Simulation summary

compound & space group & system & functional & remark & result \\
\hline
HfNa$_{2}$O$_{7}$Si$_{2}$ & #2 & point defect Al$_\text{Hf}$ & r²SCAN with HSE06 band edges & further charges may be stable & free-to-bound emission linewidth at room temperature (electron capture in charge state 0) 0.88 eV \\
WS2 & P63/mmc & Mo migration by the interstitial mechanism, bulk 2H, charge +1, unpaired electrons: 5 & DFT-HSE06 & r2SCAN's barrier changed by -0.10 eV from the smaller supercell to the larger, so it may not be converged in the cell's size & migration energy in the (0 0 1) plane 0.60 eV \\
O$_{8}$SeTe$_{3}$ & #2 & point defect Va$_\text{Se}$ & r²SCAN+rVV10 with HSE06 band edges & further charges may be stable; From another starting structure this defect rearranged the whole cell, so a lower form exists, its energies are upper limits, and its levels may be wrong & number of unpaired spins in charge state +1 1; number of unpaired spins in charge state 0 2; number of unpaired spins in charge state -2 0.00; number of unpaired spins in charge state -4 0.00 \\
KPO3 & P21/c & Cl on O's site, site 4e at 0.27 0.55 0.03 & r²SCAN with HSE06 band edges & - & transition level (+1/-1) above E$_{v}$ 3.95 eV; transition level (+1/-1) below E$_{c}$ 3.09 eV \\
MgSSeZn & #160 & point defect Va$_\text{Zn}$, at the defect's most favorable μ limit & r²SCAN with HSE06 band edges & further charges may be stable & ΔE$_{f}$(q = +3) with the Fermi energy at the VBM 1.86 eV; ΔE$_{f}$(q = +2) with the Fermi energy at the VBM 1.50 eV; ΔE$_{f}$(q = 0) with the Fermi energy at the VBM 2.62 eV; ΔE$_{f}$(q = -1) with the Fermi energy at the VBM 3.05 eV; ΔE$_{f}$(q = -2) with the Fermi energy at the VBM 4.59 eV \\
Ti$_{2}$W$_{5}$ & #166 & (11$\bar{2}$0)-oriented surface, Ti$_{2}$W$_{5}$ termination above Ti$_{2}$W$_{5}$ & DFT-r2SCAN & - & surface energy per unit area 2.97 J/m^2 \\
BaZnAsF & P4/nmm & (102) surface, ending in ZnF over BaAs & DFT-r2SCAN & - & F surface-atom displacement along the outward normal, referenced to the slab center 0.00 angstrom; Zn surface-atom displacement along the outward normal, referenced to the slab center -0.37 angstrom \\
Mg$_{3}$O$_{6}$W & #148 & point defect Li$_\text{Mg}$ & r²SCAN with HSE06 band edges & - & acceptor ionization energy (0/-1) 1.44 eV; acceptor level (0/-1) below E$_{c}$ 3.37 eV \\
Cd$_{3}$S$_{2}$Se & #43 & point defect N$_\text{Se}$ & r²SCAN+rVV10 with HSE06 band edges & further charges may be stable & number of unpaired spins in charge state 0 1; number of unpaired spins in charge state -1 0.00 \\
monoclinic BIT & - & (0 1 0)-oriented surface, 2 O termination above 2 O and O, from the bulk band edges & DFT-r2SCAN & - & conduction band minimum below the vacuum level 3.91 eV \\
calcium iridate & #63 & neutral point defect Va$_\text{Ir}$, Ir-rich regime & DFT-r2SCAN & - & defect formation energy 2.45 eV \\
CuInSe$_{3}$Zr & #63 & point defect Va$_\text{Cu}$, at the defect's most favorable μ limit & r²SCAN with HSE06 band edges & - & ΔE$_{f}$(q = 0) with the Fermi energy at the VBM 0.68 eV; ΔE$_{f}$(q = -1) with the Fermi energy at the VBM 0.68 eV \\
As$_{4}$BeSi$_{2}$Zn & #82 & point defect Va$_\text{Si}$, 2b (0 0 0.5), allowed μ$_{i}$ giving the lowest defect E$_{form}$ & r²SCAN with HSE06 band edges & further charges may be stable & formation energy (E$_{F}$ = E$_{g}$/2) 2.13 eV \\
C$_{12}$H$_{16}$CaK$_{2}$N$_{12}$O$_{16}$ & #12 & point defect N$_\text{O}$, Wyckoff 8j, x = 0.2, y = 0.15, z = 0.68 & r²SCAN+rVV10 with HSE06 band edges & - & free-to-bound emission linewidth at room temperature (electron capture in charge state 0) 1.18 eV \\
AlBiS$_{3}$ & #14 & (0 0 1)-oriented surface, S termination above Al, from the bulk band edges & r²SCAN+rVV10 & - & conduction band minimum below the vacuum level 3.78 eV \\
Y3AlC3 & Pmma & (101) surface, ending in C over C & r²SCAN+rVV10 & - & E$_{vac}$ − E$_{F}$ 4.28 eV \\
zircon-type hafnium(IV) silicate & - & point defect H$_\text{i}$ & r²SCAN with HSE06 band edges & - & transition level (+1/-1) above E$_{v}$ 4.61 eV; transition level (+1/-1) below E$_{c}$ 2.64 eV \\
CdZn3Se4 & Amm2 & Se on Cd's site & DFT-HSE06 & further charges may be stable & double donor level (+2/+1) above E$_{v}$ 0.21 eV; double donor level (+2/+1) below E$_{c}$ 1.82 eV; donor level (+1/0) above E$_{v}$ 0.48 eV; donor ionization energy (+1/0) 1.55 eV; transition level (0/-2) above E$_{v}$ 1.81 eV; transition level (0/-2) below E$_{c}$ 0.22 eV \\
Be$_{3}$Te$_{4}$Zn & #215 & - & r²SCAN with HSE06 band edges & - & p-type pinning energy E$_{pin}$(p) − E$_{VBM}$ -0.77 eV; n-type doping limit below the CBM 0.82 eV \\
C$_{2}$H$_{7}$GdO$_{8}$S & #2 & (0 1 0)-oriented surface, H (out of HO) termination above C (out of CH$_{2}$O), H$_{2}$O (out of CH$_{2}$O), H, C, O (out of HO) and H & r²SCAN+rVV10 & - & local moment on the gadolinium atoms nearest the surface 6.87 Bohr magnetons \\
platinum disulphide & #166 & point defect Li$_\text{i}$, at the defect's most favorable μ limit & r²SCAN+rVV10 with HSE06 band edges & further charges may be stable & ΔE$_{f}$(q = +1) with the Fermi energy at the VBM -0.80 eV \\
monoclinic ZrO2 & P21/c & Ge on Zr's site next to Ta on Zr's site & DFT-HSE06 & some electrons of Ge_Zr–Ta_Zr(-2) may be the host's own & double acceptor level (-1/-2) above E$_{v}$ 4.90 eV; double acceptor level (-1/-2) below E$_{c}$ 0.31 eV \\
BiInTe & #62 & (0 0 1)-oriented surface, Te termination above Bi, In and Te, from the bulk band edges & DFT-HSE06 & - & conduction band minimum below the vacuum level 4.17 eV \\
BaAl2(P2O7)2 & P-1 & Mg on Al's site & r²SCAN with HSE06 band edges & further charges may be stable & zero-phonon transition energy for electron capture by the q = 0 defect 5.63 eV; lattice relaxation energy for electron capture by the 0 charge state 1.45 eV; mean phonon energy of the q → q − 1 electron-capture transition with q = 0 95 meV; Huang–Rhys factor (lower bound) for electron capture in the 0 charge state 15.3; classical barrier height E$_{b}$ for radiationless electron capture at defect charge 0 3.00 eV; photoluminescence peak energy for radiative recombination of a conduction-band electron with the defect in charge state 0 4.18 eV \\